{"formula": "SrPdO2", "sg": "P4/mmm", "xc": "HSE", "net moment [μB per atom]": 0.0}